Relaxed structures from a DFT study of an ordered monolayer of the phosphonic acid C12H11O3P (R-PO(OH)2 → RPO3H* + H*, R = biphenyl-4-yl, H* on a surface anion) on bare wurtzite ZnO(10-10)

They can include metastable forms, forms that only their symmetry keeps from distorting, and reference structures, such as a clean host or a free molecule. Many lattices were held, and may come from another functional. Learned potentials proposed many of the starting structures, and made any amorphous part.

A slab (24 C, 22 H, 30 O, 2 P and 24 Zn atoms), relaxed in rev-vdW-DF2 with the first 24 atoms held:
102
Lattice="-6.4513 5.1962 0 -3.2257 -5.1962 0 0 0 42" pbc="T T F"
O -4.84 -3.225 1
O -8.066 1.972 1
O -4.84 1.972 1
Zn -8.07 0.163 1.344
Zn -4.844 0.163 1.344
Zn -1.618 0.163 1.344
Zn -3.227 -2.618 1.815
Zn -6.453 2.578 1.815
Zn -3.227 2.578 1.815
O -6.457 -0.655 1.964
O -3.231 -0.655 1.964
O -6.457 4.541 1.964
O -3.223 -3.256 3.765
O -6.449 1.941 3.765
O -3.223 1.941 3.765
Zn -6.452 -0.017 3.878
Zn -3.227 -0.017 3.878
Zn -6.452 5.179 3.878
Zn -4.836 -2.64 4.675
Zn -8.061 2.556 4.675
Zn -4.836 2.556 4.675
O -8.065 -0.666 4.758
O -4.839 -0.666 4.758
O -1.613 -0.666 4.758
O -4.841 -3.244 6.59
Zn -8.046 -0.033 6.643
Zn -4.847 -0.024 6.644
Zn -1.612 -0.026 6.64
O -8.087 1.951 6.597
O -4.831 1.958 6.609
Zn -3.249 -2.635 7.605
O -6.444 -0.668 7.619
O -3.229 -0.642 7.597
Zn -6.467 2.542 7.571
Zn -3.205 2.531 7.622
O -6.444 4.534 7.577
Zn -9.627 0.061 9.403
O -6.51 1.892 9.449
O -3.3 -3.184 9.499
Zn -6.468 -0.09 9.507
Zn -3.237 -0.013 9.456
O -3.191 1.948 9.522
O -1.574 -0.693 10.309
O -8.102 -0.717 10.413
Zn -4.885 2.507 10.418
O -4.811 -0.707 10.474
Zn -8.08 2.505 10.47
Zn -4.894 -2.729 10.826
H -1.41 -0.268 11.203
H -4.877 -0.165 11.317
H -8.181 -0.455 11.518
O -4.086 -4.152 12.119
O -5.064 1.435 12.074
O -1.953 -2.797 12.366
O -6.206 -2.322 12.42
O -8.401 -0.151 12.78
P -2.711 -4.027 12.902
H -2.129 0.598 12.992
P -3.899 1.817 13.025
O -3.087 0.469 13.302
H -6.321 0.978 14.326
H -2.775 -1.583 14.488
C -3.137 -3.714 14.614
C -4.591 2.255 14.613
H -0.395 -0.592 15.032
C -5.77 1.615 15.025
C -3.104 -2.408 15.123
H -6.224 -1.583 15.167
C -3.609 -4.763 15.418
C -3.913 3.108 15.492
C -6.239 1.797 16.325
C -3.523 -2.16 16.427
H -7.17 1.311 16.632
C -4.058 -4.5 16.71
H -3.515 -1.133 16.806
C -4.395 3.293 16.786
C -4.012 -3.198 17.24
C -5.548 2.621 17.232
H -1.196 -0.127 17.33
H -7.066 -1.267 17.482
H -3.009 1.019 18.467
C -4.484 -2.912 18.613
C -6.019 2.756 18.628
H -8.864 -0.312 18.77
H -6.484 0.652 18.838
H -2.839 -1.584 19.09
C -2.434 1.693 19.108
C -6.495 1.631 19.326
C -5.992 3.993 19.296
C -3.78 -2.02 19.44
C -2.907 2.006 20.382
C -6.931 1.739 20.646
C -6.449 4.106 20.61
C -4.247 -1.717 20.72
H -3.845 1.566 20.733
H -6.454 5.086 21.095
C -5.429 -2.294 21.191
H -7.278 0.846 21.172
C -6.916 2.979 21.291
H -3.678 -1.029 21.35
H -5.805 -2.045 22.187
H -7.272 3.067 22.32

A slab (24 C, 22 H, 30 O, 2 P and 24 Zn atoms), relaxed in rev-vdW-DF2 with the first 24 atoms held:
102
Lattice="-6.4513 5.1962 0 -3.2257 -5.1962 0 0 0 42" pbc="T T F"
O -4.84 -3.225 1
O -8.066 1.972 1
O -4.84 1.972 1
Zn -8.07 0.163 1.344
Zn -4.844 0.163 1.344
Zn -1.618 0.163 1.344
Zn -3.227 -2.618 1.815
Zn -6.453 2.578 1.815
Zn -3.227 2.578 1.815
O -6.457 -0.655 1.964
O -3.231 -0.655 1.964
O -6.457 4.541 1.964
O -3.223 -3.256 3.765
O -6.449 1.941 3.765
O -3.223 1.941 3.765
Zn -6.452 -0.017 3.878
Zn -3.227 -0.017 3.878
Zn -6.452 5.179 3.878
Zn -4.836 -2.64 4.675
Zn -8.061 2.556 4.675
Zn -4.836 2.556 4.675
O -8.065 -0.666 4.758
O -4.839 -0.666 4.758
O -1.613 -0.666 4.758
O -4.837 -3.232 6.596
Zn -8.054 -0.037 6.639
Zn -1.635 -0.017 6.643
O -8.065 1.943 6.588
O -4.834 1.942 6.602
Zn -4.834 -0.044 6.665
O -6.46 4.509 7.541
Zn -3.217 -2.612 7.562
O -6.46 -0.66 7.617
Zn -6.456 2.521 7.584
Zn -3.224 2.54 7.601
O -3.217 -0.628 7.654
O -3.197 -3.248 9.431
Zn -6.447 5.188 9.36
Zn -6.417 -0.04 9.506
O -6.459 1.945 9.497
O -3.208 1.929 9.496
Zn -3.275 -0.048 9.582
O -8.092 -0.684 10.372
O -1.56 -0.691 10.404
Zn -4.807 -2.654 10.466
O -4.871 -0.702 10.459
Zn -8.054 2.479 10.522
Zn -4.827 2.505 10.474
H -8.413 -0.427 11.32
H -1.26 -0.436 11.332
H -5.241 -0.455 11.809
O -4.553 -3.256 12.305
O -1.998 -2.972 12.385
O -9.527 -0.11 12.397
O -4.767 2.27 12.376
P -3.184 -3.846 12.838
O -5.556 -0.159 12.798
H -2.475 1.171 12.948
O -3.189 0.531 13.337
P -4.679 1.036 13.268
C -3.372 -3.728 14.619
H -3.021 -1.588 14.671
H -0.579 -0.636 14.862
H -6.971 0.178 14.876
C -5.202 1.424 14.928
C -3.313 -2.473 15.245
H -3.518 2.754 15.27
C -0.543 0.342 15.352
C -6.357 0.852 15.478
C -4.429 2.314 15.69
C -3.665 -2.35 16.586
C -0.914 0.477 16.69
C -6.719 1.151 16.79
C -4.803 2.616 16.995
H -3.656 -1.362 17.058
H -7.636 0.723 17.204
C -4.104 -3.465 17.325
H -1.232 -0.406 17.251
C -5.945 2.026 17.571
H -4.177 3.281 17.596
H -3.066 0.627 18.491
C -4.553 -3.302 18.726
H -5.911 4.429 18.863
C -6.309 2.304 18.978
C -2.492 1.252 19.182
H -2.918 -1.998 19.297
H -6.779 0.239 19.437
C -6.223 3.603 19.507
C -3.848 -2.476 19.619
C -6.736 1.262 19.821
C -2.957 1.451 20.482
H -3.884 0.971 20.804
C -6.57 3.859 20.835
C -4.305 -2.289 20.924
C -7.061 1.514 21.154
H -6.53 4.884 21.213
C -5.477 -2.914 21.357
H -3.734 -1.653 21.606
C -6.983 2.813 21.664
H -7.375 0.687 21.796
H -5.844 -2.752 22.374
H -7.248 3.01 22.705

A slab (24 C, 22 H, 30 O, 2 P and 24 Zn atoms), relaxed in rev-vdW-DF2 with the first 24 atoms held:
102
Lattice="-6.4513 5.1962 0 -3.2257 -5.1962 0 0 0 42" pbc="T T F"
O -4.84 -3.225 1
O -8.066 1.972 1
O -4.84 1.972 1
Zn -8.07 0.163 1.344
Zn -4.844 0.163 1.344
Zn -1.618 0.163 1.344
Zn -3.227 -2.618 1.815
Zn -6.453 2.578 1.815
Zn -3.227 2.578 1.815
O -6.457 -0.655 1.964
O -3.231 -0.655 1.964
O -6.457 4.541 1.964
O -3.223 -3.256 3.765
O -6.449 1.941 3.765
O -3.223 1.941 3.765
Zn -6.452 -0.017 3.878
Zn -3.227 -0.017 3.878
Zn -6.452 5.179 3.878
Zn -4.836 -2.64 4.675
Zn -8.061 2.556 4.675
Zn -4.836 2.556 4.675
O -8.065 -0.666 4.758
O -4.839 -0.666 4.758
O -1.613 -0.666 4.758
O -4.841 -3.237 6.587
Zn -8.061 -0.027 6.634
Zn -4.815 -0.025 6.648
Zn -1.618 -0.02 6.638
O -8.087 1.953 6.594
O -4.837 1.959 6.617
Zn -3.242 -2.634 7.61
O -6.443 -0.657 7.579
O -3.212 -0.634 7.645
Zn -6.478 2.536 7.589
Zn -3.208 2.54 7.617
O -6.451 4.522 7.564
Zn -6.458 -0.014 9.422
Zn -0.012 -0.003 9.397
O -3.318 -3.255 9.465
Zn -3.145 0.032 9.508
O -6.547 1.956 9.496
O -3.171 1.996 9.525
O -8.075 -0.72 10.353
O -1.555 -0.746 10.428
O -4.825 -0.558 10.42
Zn -4.879 2.494 10.44
Zn -8.164 2.423 10.614
Zn -4.836 -2.576 10.761
H -8.029 -0.233 11.263
H -4.891 -0.078 11.295
H -1.33 -0.38 11.355
O -3.26 -2.56 12.088
O -5.034 1.543 12.153
O -7.962 0.939 12.276
O -6.069 -2.363 12.365
O -0.716 0.209 12.696
P -2.893 -3.867 12.866
P -3.81 1.869 13.044
H -2.127 0.422 13.186
O -3.136 0.489 13.396
H -2.058 -1.469 14.201
C -2.903 -3.41 14.606
C -4.362 2.528 14.611
H -6.132 1.28 14.682
H -5.919 -1.305 14.819
C -2.532 -2.104 14.948
C -5.506 1.997 15.224
C -6.809 -1.726 15.298
H -0.531 -0.06 15.344
C -3.485 -4.226 15.587
C -2.812 -1.596 16.21
H -2.537 -0.564 16.432
C -5.842 2.378 16.52
C -7.168 -1.331 16.584
C -3.754 -3.718 16.857
H -6.725 1.929 16.983
H -6.561 -0.576 17.087
C -3.461 -2.379 17.183
C -5.068 3.316 17.231
H -4.241 -4.364 17.592
H -3.846 0.264 17.813
C -3.813 -1.8 18.502
H -7.49 3.045 18.489
C -5.431 3.724 18.61
C -3.945 -0.406 18.672
H -6.691 -0.695 19.119
C -6.727 3.51 19.116
H -3.892 -3.705 19.544
C -7.718 -0.848 19.455
C -4.007 -2.622 19.628
C -4.229 0.145 19.922
H -4.326 1.23 20.022
C -7.074 3.905 20.408
C -8.067 -0.443 20.743
H -1.639 -1.466 20.766
C -4.307 -2.071 20.874
C -4.407 -0.687 21.031
C -6.133 4.534 21.227
H -7.317 0.043 21.371
H -4.447 -2.734 21.732
H -4.627 -0.258 22.012
H -6.408 4.853 22.236

A slab (12 C, 11 H, 19 O, 1 P and 16 Zn atoms), relaxed in rev-vdW-DF2 with the first 16 atoms held:
59
Lattice="-3.2257 5.1962 0 -3.2257 -5.1962 0 0 0 42" pbc="T T F"
O -4.84 1.972 1
O -1.615 1.972 1
Zn -4.844 0.163 1.344
Zn -1.618 0.163 1.344
Zn -3.227 -2.618 1.815
Zn -3.227 2.578 1.815
O -3.231 -0.655 1.964
O -3.231 4.541 1.964
O -3.223 -3.255 3.765
O -3.223 1.941 3.765
Zn -3.227 -0.017 3.878
Zn -3.227 5.179 3.878
Zn -4.836 2.556 4.675
Zn -1.61 2.556 4.675
O -4.839 -0.666 4.758
O -1.613 -0.666 4.758
Zn -4.842 -0.033 6.64
O -4.824 1.949 6.591
O -1.614 1.949 6.599
Zn -1.616 -0.034 6.657
Zn -3.216 -2.626 7.552
O -3.235 -0.633 7.625
Zn -3.222 2.519 7.615
O -3.224 4.51 7.584
O -3.173 -3.255 9.415
Zn -6.365 -0.035 9.437
Zn -3.334 -0.052 9.527
O -3.23 1.935 9.541
O -1.606 -0.663 10.345
Zn -4.784 -2.673 10.474
O -4.877 -0.726 10.519
Zn -4.834 2.533 10.506
H -1.541 -0.166 11.214
H -5.289 -0.389 11.92
O -1.177 1.321 12.007
O -2.089 -2.83 12.386
P -3.1 -3.881 12.864
O -5.708 -0.13 12.86
H -3.337 -1.393 14.27
C -3.659 -3.521 14.521
C -3.795 -2.173 14.884
H -0.922 -0.375 15.039
C -1.04 0.68 15.306
C -4.583 -1.823 15.976
H -4.74 -0.766 16.205
C -1.83 1.04 16.397
C -2.038 2.394 16.718
H -2.303 0.259 16.999
H -4.531 1.412 17.089
C -4.279 2.193 17.812
C -3.013 2.802 17.755
H -4.975 -0.867 18.627
H -2.997 -3.049 18.739
C -2.011 -2.577 18.732
C -2.731 3.847 18.652
C -1.717 -1.538 19.619
C -3.686 4.268 19.578
H -2.468 -1.202 20.339
H -0.221 -0.118 20.271

A slab (12 C, 11 H, 19 O, 1 P and 16 Zn atoms), relaxed in rev-vdW-DF2 with the first 16 atoms held:
59
Lattice="6.4513 0 0 0 5.1962 0 0 0 42" pbc="T T F"
O 1.611 1.972 1
O 4.837 1.972 1
Zn 1.607 0.163 1.344
Zn 4.833 0.163 1.344
Zn 3.224 2.578 1.815
Zn 6.45 2.578 1.815
O 3.22 4.541 1.964
O 6.446 4.541 1.964
O 0.003 1.941 3.765
O 3.228 1.941 3.765
Zn 3.225 5.179 3.878
Zn 6.45 5.179 3.878
Zn 1.616 2.556 4.675
Zn 4.841 2.556 4.675
O 1.612 4.53 4.758
O 4.838 4.53 4.758
O 1.643 1.947 6.596
O 4.823 1.948 6.589
Zn 1.631 5.159 6.651
Zn 4.815 5.164 6.652
Zn 0.004 2.542 7.536
Zn 3.238 2.551 7.618
O 6.444 4.532 7.566
O 3.228 4.545 7.653
O 0.013 1.934 9.409
Zn 0.06 5.156 9.429
O 3.266 1.951 9.533
Zn 3.147 5.168 9.548
Zn 1.614 2.571 10.441
O 4.844 4.477 10.445
Zn 4.9 2.471 10.517
O 1.576 4.528 10.463
H 4.923 4.971 11.307
H 1.087 4.73 11.889
O 5.257 1.422 12.131
O 1.294 2.134 12.309
O 0.575 4.935 12.788
P 0.174 1.261 12.863
C 6.353 1.657 14.586
H 1.353 3.252 14.575
H 4.83 0.142 14.908
C 0.599 2.726 15.162
C 5.37 0.992 15.337
C 0.273 3.163 16.443
C 5.069 1.418 16.627
H 0.778 4.047 16.838
H 4.321 0.87 17.204
C 5.71 2.539 17.192
H 3.267 2.304 18.388
C 5.285 3.092 18.499
H 0.729 4.047 18.942
C 3.976 2.891 18.977
C 6.153 3.883 19.274
C 3.553 3.462 20.177
H 2.531 3.292 20.525
C 5.726 4.467 20.466
C 4.423 4.259 20.925
H 6.416 5.09 21.041
H 4.086 4.723 21.855

A slab (12 C, 11 H, 19 O, 1 P and 16 Zn atoms), relaxed in rev-vdW-DF2 with the first 16 atoms held:
59
Lattice="-3.2257 5.1962 0 -3.2257 -5.1962 0 0 0 42" pbc="T T F"
O -4.84 1.972 1
O -1.615 1.972 1
Zn -4.844 0.163 1.344
Zn -1.618 0.163 1.344
Zn -3.227 -2.618 1.815
Zn -3.227 2.578 1.815
O -3.231 -0.655 1.964
O -3.231 4.541 1.964
O -3.223 -3.255 3.765
O -3.223 1.941 3.765
Zn -3.227 -0.017 3.878
Zn -3.227 5.179 3.878
Zn -4.836 2.556 4.675
Zn -1.61 2.556 4.675
O -4.839 -0.666 4.758
O -1.613 -0.666 4.758
Zn -4.84 -0.031 6.64
O -4.822 1.952 6.592
O -1.612 1.95 6.599
Zn -1.614 -0.032 6.657
Zn -3.215 -2.623 7.552
O -3.233 -0.631 7.626
Zn -3.219 2.524 7.614
O -3.222 4.515 7.586
O -3.169 -3.249 9.416
Zn -6.358 -0.029 9.44
Zn -3.331 -0.047 9.528
O -3.222 1.94 9.539
O -1.602 -0.653 10.349
Zn -4.779 -2.667 10.478
O -4.872 -0.72 10.523
Zn -4.828 2.541 10.498
H -1.538 -0.165 11.221
H -5.287 -0.377 11.938
O -1.167 1.34 12.018
O -2.071 -2.819 12.379
P -3.086 -3.859 12.869
O -5.703 -0.113 12.873
H -3.279 -1.354 14.245
C -3.626 -3.474 14.527
C -3.738 -2.12 14.875
H -0.907 -0.315 15.079
C -1.008 0.745 15.333
C -4.506 -1.745 15.973
H -4.647 -0.683 16.19
C -1.777 1.129 16.43
C -1.963 2.491 16.737
H -2.25 0.363 17.051
H -4.457 1.53 17.151
C -2.923 2.923 17.778
C -4.192 2.323 17.857
H -4.868 -0.739 18.612
C -2.627 3.982 18.654
H -2.903 -2.889 18.802
C -1.914 -2.425 18.778
C -1.605 -1.373 19.645
C -3.57 4.424 19.581
H -0.094 0.049 20.257
H -2.347 -1.018 20.365

A slab (24 C, 22 H, 46 O, 2 P and 40 Zn atoms), relaxed in rev-vdW-DF2 with the first 40 atoms held:
134
Lattice="3.2257 10.3924 0 -6.4513 5.1962 0 0 0 42" pbc="T T F"
O -1.615 1.972 1
O -4.84 7.168 1
O -1.615 7.168 1
O 1.611 7.168 1
O -1.615 12.364 1
Zn -4.844 5.359 1.344
Zn -1.618 5.359 1.344
Zn 1.607 5.359 1.344
Zn -1.618 10.555 1.344
Zn 1.607 10.555 1.344
Zn -0.001 2.578 1.815
Zn -3.227 7.774 1.815
Zn -0.001 7.774 1.815
Zn -3.227 12.97 1.815
Zn -0.001 12.97 1.815
O -3.231 4.541 1.964
O -0.005 4.541 1.964
O -3.231 9.737 1.964
O -0.005 9.737 1.964
O -3.231 14.933 1.964
O 0.003 1.941 3.765
O -3.223 7.137 3.765
O 0.003 7.137 3.765
O -3.223 12.333 3.765
O 0.003 12.333 3.765
Zn -3.227 5.179 3.878
Zn -0.001 5.179 3.878
Zn -3.227 10.376 3.878
Zn -0.001 10.376 3.878
Zn -3.227 15.572 3.878
Zn -1.61 2.556 4.675
Zn -4.836 7.752 4.675
Zn -1.61 7.752 4.675
Zn 1.616 7.752 4.675
Zn -1.61 12.948 4.675
O -4.839 4.53 4.758
O -1.613 4.53 4.758
O -4.839 9.726 4.758
O -1.613 9.726 4.758
O 1.612 9.726 4.758
O -1.624 1.952 6.623
Zn 1.598 5.181 6.642
O -4.842 7.135 6.58
O -1.586 7.133 6.589
O 1.602 7.16 6.592
Zn -1.598 10.362 6.648
O -1.615 12.341 6.583
Zn -1.606 5.146 6.657
Zn -4.837 5.154 6.653
Zn 1.589 10.353 6.665
Zn -3.217 7.749 7.522
Zn 0.02 2.536 7.576
O -3.229 4.515 7.598
O 0.013 4.525 7.614
Zn 0.006 7.767 7.602
O -3.228 9.735 7.567
Zn -0.033 12.92 7.598
Zn -3.229 12.969 7.554
O -3.228 14.957 7.608
O -0.02 9.761 7.669
O -3.227 7.165 9.396
Zn -3.226 10.387 9.41
O -3.192 12.341 9.408
O 0.021 1.913 9.508
Zn -3.146 5.197 9.467
Zn -0.054 5.169 9.51
O 0.023 7.143 9.493
Zn 3.121 10.309 9.523
O -0.063 12.318 9.548
Zn 0.061 10.322 9.613
Zn -1.622 2.693 10.168
O -1.617 4.542 10.439
O -4.815 4.552 10.399
Zn -1.607 7.668 10.426
O -4.833 9.638 10.388
Zn -4.806 7.657 10.507
Zn 1.652 7.771 10.514
O -1.665 9.721 10.478
O 1.614 9.678 10.506
Zn -1.665 12.922 10.551
H -4.76 10.222 11.22
H -4.762 5 11.286
H -1.835 9.933 11.453
O 1.974 6.444 11.923
O -4.434 6.644 12.147
O -1.932 7.339 12.276
O -2.235 12.772 12.39
P -3.237 11.706 12.894
P -3.201 6.965 13.042
O -2.595 10.32 13.01
H 1.623 8.826 13.51
H -3.197 9.066 13.648
H -4.824 4.659 14.018
C -2.828 5.514 14.016
O -3.564 8.16 14.009
H -0.73 6.056 14.127
C -3.786 4.545 14.342
C -1.489 5.318 14.398
C 1.594 8.155 14.376
C -4.009 12.229 14.43
C -3.412 3.405 15.052
C -1.127 4.184 15.113
H 0.289 1.852 15.346
H 0.005 9.253 15.319
H -0.94 13.034 15.264
H -0.086 4.062 15.423
C 0.67 8.388 15.386
C -2.08 3.207 15.459
H -3.391 10.528 15.62
C -4.044 11.403 15.561
H -1.995 8.176 15.947
C -0.399 1.451 16.096
C -1.677 2.02 16.247
C 0.566 7.51 16.482
C 1.486 6.453 16.58
H -5.458 5.135 16.747
C -0.002 0.369 16.883
C -1.816 8.019 17.013
C 0.677 11.854 17.199
H -0.313 12.293 17.347
H 1.426 5.764 17.427
C -0.532 7.659 17.46
H -3.879 8.362 17.533
C 2.35 10.227 17.833
C -2.881 8.117 17.907
C 1.075 10.774 17.986
H 2.66 9.376 18.446
H 0.384 10.357 18.722
C -0.344 7.408 18.829
H 0.65 7.14 19.197
C -2.68 7.872 19.268
C -1.407 7.521 19.725
H -3.515 7.946 19.969
H -1.241 7.332 20.788

A slab (24 C, 22 H, 46 O, 2 P and 40 Zn atoms), relaxed in rev-vdW-DF2 with the first 40 atoms held:
134
Lattice="3.2257 10.3924 0 -6.4513 5.1962 0 0 0 42" pbc="T T F"
O -1.615 1.972 1
O -4.84 7.168 1
O -1.615 7.168 1
O 1.611 7.168 1
O -1.615 12.364 1
Zn -4.844 5.359 1.344
Zn -1.618 5.359 1.344
Zn 1.607 5.359 1.344
Zn -1.618 10.555 1.344
Zn 1.607 10.555 1.344
Zn -0.001 2.578 1.815
Zn -3.227 7.774 1.815
Zn -0.001 7.774 1.815
Zn -3.227 12.97 1.815
Zn -0.001 12.97 1.815
O -3.231 4.541 1.964
O -0.005 4.541 1.964
O -3.231 9.737 1.964
O -0.005 9.737 1.964
O -3.231 14.933 1.964
O 0.003 1.941 3.765
O -3.223 7.137 3.765
O 0.003 7.137 3.765
O -3.223 12.333 3.765
O 0.003 12.333 3.765
Zn -3.227 5.179 3.878
Zn -0.001 5.179 3.878
Zn -3.227 10.376 3.878
Zn -0.001 10.376 3.878
Zn -3.227 15.572 3.878
Zn -1.61 2.556 4.675
Zn -4.836 7.752 4.675
Zn -1.61 7.752 4.675
Zn 1.616 7.752 4.675
Zn -1.61 12.948 4.675
O -4.839 4.53 4.758
O -1.613 4.53 4.758
O -4.839 9.726 4.758
O -1.613 9.726 4.758
O 1.612 9.726 4.758
O -1.625 1.951 6.627
Zn 1.601 5.182 6.64
O -4.835 7.136 6.582
O -1.587 7.134 6.593
O 1.598 7.161 6.597
Zn -1.599 10.36 6.646
O -1.617 12.339 6.582
Zn -1.608 5.148 6.655
Zn -4.833 5.155 6.65
Zn 1.587 10.352 6.665
Zn -3.214 7.75 7.532
Zn 0.025 2.538 7.567
O -3.228 4.515 7.603
O 0.012 4.526 7.609
Zn 0.002 7.766 7.61
O -3.228 9.735 7.572
Zn -0.038 12.919 7.595
Zn -3.228 12.968 7.552
O -3.225 14.955 7.601
O -0.023 9.76 7.67
O -3.219 7.162 9.407
Zn -3.223 10.392 9.412
O -3.187 12.348 9.41
O 0.032 1.909 9.498
Zn -3.142 5.194 9.471
Zn -0.046 5.172 9.5
O 0.013 7.146 9.506
Zn 3.131 10.307 9.513
Zn 0.047 10.322 9.612
O -0.078 12.319 9.551
Zn -1.621 2.673 10.133
O -1.607 4.522 10.43
O -4.811 4.56 10.411
O -4.833 9.63 10.38
Zn -4.802 7.652 10.509
Zn -1.611 7.669 10.459
Zn 1.648 7.787 10.514
O -1.67 9.719 10.498
O 1.614 9.689 10.488
Zn -1.672 12.932 10.564
H -4.748 10.231 11.203
H -4.768 5.014 11.296
H -1.842 9.949 11.47
O -4.452 11.623 11.879
O -4.45 6.644 12.162
O -1.951 7.273 12.302
O -2.238 12.799 12.415
H -1.581 4.7 12.756
P -3.243 11.727 12.89
O -2.588 10.345 13.015
P -3.239 7.003 13.078
H -3.183 9.129 13.644
C -2.014 4.641 13.76
O -3.626 8.237 13.97
C -2.914 5.632 14.184
H -0.953 2.84 14.285
H -3.482 14.336 14.273
C -4.113 12.269 14.364
C -1.659 3.606 14.62
H 1.458 5.107 14.664
C 2.258 8.43 14.705
C 1.421 6.168 14.928
C -3.465 5.562 15.469
C 1.242 8.882 15.548
H -1.159 10.25 15.619
H -4.134 6.352 15.816
C 0.413 6.623 15.769
H 1.184 9.944 15.8
C -2.196 3.531 15.918
H -0.33 5.915 16.147
C 0.279 7.993 16.06
H 0.313 2.556 16.304
C -3.113 4.517 16.321
C -1.524 9.679 16.477
C -1.782 2.458 16.848
C -0.887 8.476 16.829
C -0.436 2.054 16.924
H -3.133 11.054 16.878
C -2.645 10.124 17.176
H -3.518 4.487 17.336
H -0.549 12.498 17.612
C 0.505 12.218 17.681
C -0.047 1.049 17.809
H -5.447 5.956 17.87
C -1.414 7.729 17.897
H -0.927 6.796 18.193
C -3.159 9.371 18.234
C -2.54 8.17 18.591
C 2.233 10.813 18.623
C 0.894 11.202 18.554
H -4.044 9.716 18.774
H 0.141 10.699 19.165
H 2.537 10.015 19.304
H -2.932 7.577 19.421

A slab (24 C, 22 H, 46 O, 2 P and 40 Zn atoms), relaxed in rev-vdW-DF2 with the first 40 atoms held:
134
Lattice="-12.9026 5.1962 0 -3.2257 -5.1962 0 0 0 42" pbc="T T F"
O -8.066 -3.225 1
O -4.84 -3.225 1
O -14.517 1.971 1
O -11.291 1.972 1
O -8.066 1.972 1
Zn -14.521 0.163 1.344
Zn -11.295 0.163 1.344
Zn -8.07 0.163 1.344
Zn -4.844 0.163 1.344
Zn -1.618 0.163 1.344
Zn -6.453 -2.618 1.815
Zn -3.227 -2.618 1.815
Zn -12.904 2.578 1.815
Zn -9.678 2.578 1.815
Zn -6.453 2.578 1.815
O -12.908 -0.656 1.964
O -9.682 -0.656 1.964
O -6.457 -0.656 1.964
O -3.231 -0.656 1.964
O -12.908 4.541 1.964
O -6.449 -3.256 3.765
O -3.223 -3.256 3.765
O -12.9 1.941 3.765
O -9.674 1.941 3.765
O -6.449 1.941 3.765
Zn -12.903 -0.017 3.878
Zn -9.678 -0.017 3.878
Zn -6.452 -0.017 3.878
Zn -3.227 -0.017 3.878
Zn -12.903 5.179 3.878
Zn -8.061 -2.64 4.675
Zn -4.836 -2.64 4.675
Zn -14.513 2.556 4.675
Zn -11.287 2.556 4.675
Zn -8.061 2.556 4.675
O -11.29 -0.666 4.758
O -8.065 -0.666 4.758
O -4.839 -0.666 4.758
O -1.613 -0.666 4.758
O -11.29 4.53 4.758
O -8.054 -3.239 6.591
O -4.837 -3.243 6.592
Zn -8.065 -0.015 6.643
Zn -4.837 -0.02 6.633
Zn -1.604 -0.024 6.645
O -14.515 1.921 6.58
O -11.273 1.959 6.627
O -8.049 1.967 6.595
Zn -14.499 -0.068 6.661
Zn -11.305 -0.036 6.669
Zn -3.217 -2.617 7.537
Zn -6.448 -2.651 7.588
O -6.449 -0.666 7.569
O -9.667 -0.623 7.603
O -3.222 -0.632 7.596
Zn -12.927 2.503 7.578
Zn -9.634 2.564 7.602
Zn -6.436 2.587 7.573
O -12.907 4.496 7.584
O -12.907 -0.64 7.671
O -3.184 -3.232 9.404
Zn -16.055 0.004 9.417
Zn -6.369 0.005 9.412
O -6.396 1.967 9.439
O -6.45 -3.245 9.499
Zn -9.771 -0.055 9.516
Zn -3.305 -0.027 9.483
O -12.946 1.929 9.533
O -9.611 1.932 9.53
Zn -12.87 -0.083 9.655
Zn -11.269 2.662 10.138
Zn -4.799 -2.657 10.447
O -4.852 -0.716 10.43
O -1.602 -0.651 10.353
O -8.025 -0.62 10.37
Zn -8.034 -2.631 10.484
O -11.273 -0.709 10.486
Zn -14.542 2.539 10.521
O -11.339 4.528 10.503
Zn -7.971 2.58 10.576
H -1.576 -0.16 11.223
H -7.983 -0.17 11.257
H -5.247 -0.373 11.736
H -15.06 -0.38 11.927
O -4.525 -3.796 12.037
O -7.623 1.427 12.167
O -8.441 -2.858 12.359
O -2.157 -2.875 12.376
O -5.687 -0.155 12.698
O -15.553 -0.156 12.821
P -3.212 -3.88 12.866
P -6.237 1.308 12.863
H -4.596 -1.678 14.1
C -3.651 -3.582 14.571
H -8.563 1.197 14.621
C -6.425 1.5 14.632
C -4.347 -2.401 14.881
H -7.533 -3.36 14.964
C -7.678 1.364 15.24
H -12.523 4.958 15.34
C -5.291 1.724 15.43
C -3.378 -4.512 15.582
C -4.756 -2.158 16.188
H -5.317 -1.245 16.407
C -7.795 1.448 16.624
C -5.414 1.796 16.815
C -3.793 -4.26 16.887
H -8.786 1.371 17.076
C -4.486 -3.081 17.215
H -7.739 -3.253 17.419
C -6.668 1.656 17.441
H -3.554 -4.981 17.672
H -4.599 -0.675 18.477
C -4.909 -2.815 18.608
C -6.81 1.725 18.914
H -8.543 0.424 18.988
C -4.908 -1.505 19.119
H -2.122 0.311 19.075
H -8.313 -2.185 19.231
C -5.305 -3.863 19.459
C -7.854 1.044 19.567
C -9.138 -2.728 19.701
C -5.267 -1.252 20.442
C -5.667 -3.61 20.781
H -5.254 -0.227 20.818
C -8.009 1.119 20.949
C -9.291 -2.657 21.087
C -5.641 -2.305 21.28
H -8.829 0.579 21.429
H -2.756 0.758 21.421
H -8.58 -2.07 21.672
C -7.117 1.87 21.717
H -5.918 -2.107 22.319
H -7.238 1.929 22.801
